When AuInSe2 in R-3m is calculated with DFT-PBEsol, the heat of formation is -0.2 eV per atom.
We ran hybrid DFT (HSE06) on Ga3AsBi2 in I-4m2, #119 (on the lattice of Ga3AsSb2) and found that its average DOS within approximately ±0.2 eV of the Fermi level is 0.009 states/eV per atom.
We ran PET-OMat-S (machine-learned potential) on Rh3Ti2Y in P4/mmm, #123 and found that its V/N is 17 Å^3/atom.
We ran AM05 on InB3N2Sb2 in P-4m2, #115 and found that its average DOS within approximately ±0.2 eV of the Fermi level is 0.162 states/eV per atom.
When Zn2Cl3Br in Pmm2, #25 is calculated with rVV10 (remark: without LO-TO splitting), the highest-frequency Γ mode without LO–TO splitting is 290 cm-1.
When MgLiSb in P63mc, #186 is calculated with PET-OMat-S+D3(BJ) (machine-learned potential), the polycrystalline shear modulus in the Voigt-Reuss-Hill approximation is 13.93 GPa, the Hill Young's modulus E_H is 37.00 GPa, the elastic modulus C11 is 67.63 GPa, the elastic modulus C12 is 43.43 GPa, the elastic modulus C13 is 21.37 GPa and the elastic modulus C33 is 39.61 GPa.
When NbNaTe2 in P-6m2, #187 is calculated with DFT-PBEsol (remark: doubtful: the gap is so narrow that the bands may be inverted), the electron band mass is 0.45 m_0.
When ZnMg4S2Se3 in Imm2, #44 (+1.5% biaxial strain in the (001) plane) is calculated with DFT (r2SCAN), the a-axis lattice constant is 4.146 Å, the lattice parameter b is 20.74 Å, the unit-cell edge length c is 5.650 Å, the density ρ is 3.169 g/cc, the mean distance to the closest neighbouring atom is 2.458 Å and the shortest bond length from Se to its first coordination sphere is 2.488 Å.
When PdBaO3 in P63mc, #186 (-2.4% uniaxial strain along [11-20]) is calculated with BLYP, the energy relative to the unstrained structure is 2.802 meV atom⁻¹ and the stress along the uniaxial loading direction (positive for tension) is -2.300 GPa.
We ran r2SCAN+rVV10 on Zr2VFe3 in R-3m (at 4 GPa) (remark: doubtful) and found that its V/N is 15 Å^3/atom.
We ran SevenNet-l3i5 (machine-learned potential) on antiperovskite Sr3NSb (-3% biaxial strain in the (001) plane) and found that its V/N is 27 Å^3/atom.
When Ir3Cu in Cmmm, #65 is calculated with MS1 (remark: doubtful: it includes the strain energy of another functional's geometry), the heat of formation is 0.2 eV per atom.
We ran r2SCAN+rVV10 on Mn2Fr2BrCl5 in Amm2, #38 (remark: not the ground state) and found that its calculated E_g is 2.3 eV.
When SrLa2SnO6 in R-3 (-4.5% uniaxial strain along [11-20]) is calculated with r2SCAN+SOC, the energy relative to the unstrained structure is 14.31 meV atom⁻¹ and the stress along the uniaxial loading direction (positive for tension) is -6.162 GPa.
When In3Na2Br5 in C2/m, #12 is calculated with DFT (r2SCAN), the mean distance d_avg of the 6 nearest atoms from the In site is 3.307 Å.
When Ca4AsS2Cl in I4/mmm, #139 is calculated with DFT-PBEsol (remark: without LO-TO splitting), the highest-frequency Γ mode without LO–TO splitting is 235 cm-1.
When AlZnIr2 in P4/mmm, #123 is calculated with r2SCAN+SOC, the V/N is 13 Å^3/atom.
We ran rigid-ion Morse (force field) on TiSiO4 in F-43m, #216 and found that its K_0 is 109 GPa.
When ZnMg5O6 in P4/mmm, #123 (+3% biaxial strain in the (001) plane, other dimensions held) is calculated with HSE06+BSE, the index of refraction at 589 nm (excitons included) is 1.898.
When Cu4NiPd in P4/mmm, #123 is calculated with DFT (r2SCAN), the heat of formation is 0.0 eV per atom.
We ran DFT (r2SCAN) on Sc3As2Se in Immm and found that its heat of formation is -1.7 eV per atom.
When SrRu2O6 in P-31m is calculated with SOGGA11, the V/N is 15 Å^3/atom.
When AlFeH6 in R-3, #148 is calculated with PBEsol+SOC, the average DOS within approximately ±0.2 eV of the Fermi level is 0.362 states/eV per atom, the highest spin magnetic moment among all atomic sites is 1.068 Bohr magnetons and the magnitude of the largest atomic orbital magnetic moment is 0.021 Bohr magnetons.
We ran DFT (r2SCAN) on K2Au2SeS3 in Amm2 and found that its electron band mass is 0.67 m_0.
When Cs2NaRhI4Br2 in C2/m is calculated with DFT (r2SCAN), the density ρ is 4.417 g/cc, the mean distance to the closest neighbouring atom is 2.862 Å, the a-axis lattice constant is 13.88 Å, the lattice parameter b is 7.985 Å, the unit-cell edge length c is 7.262 Å and the conventional unit cell angle β is 98.32 °.
We ran PET-OMat-S (machine-learned potential) on Pd2TaP2 in P-3m1, #164 and found that its heat of formation is -0.5 eV per atom.
We ran BEEF-vdW on ZnAgPd2 in Fm-3m, #225 (at 4 GPa) and found that its V/N is 16 Å^3/atom.
We ran DFT (r2SCAN) on Cu2SrSiS4 in I-42m, #121 (+1.2% biaxial strain in the (001) plane) and found that its a-axis lattice constant is 6.282 Å, its unit-cell edge length c is 8.019 Å, its density ρ is 3.893 g/cc, its mean distance to the closest neighbouring atom is 2.304 Å, its shortest bond length from S to its first coordination sphere is 2.130 Å and its distance from S to its farthest first-shell neighbor is 2.399 Å. When unstrained Cu2SrSiS4 (phase not stated) is measured, the density is 3.825 g/cm³ (X-ray density, trigonal).
We ran PET-MAD-S 1.6 (machine-learned potential) on Ga2SbBi in I-42d, #122 and found that its heat of formation is -0.1 eV per atom.
When PtZnAs in F-43m, #216 is calculated with AM05, the K_0 is 135 GPa.
When GaBNAs in P-6m2, #187 (-0.5% biaxial strain in the (0001) plane) is calculated with DFT (LDA), the energy relative to the unstrained structure is 1.310 meV atom⁻¹ and the mean in-plane stress σ_∥ (positive = tensile) is -2.754 GPa.
When In6CdZn2Y3 in C2/m, #12 (+2% uniaxial strain along [010]) is calculated with SOGGA11, the calculated E_g is 0.0 eV.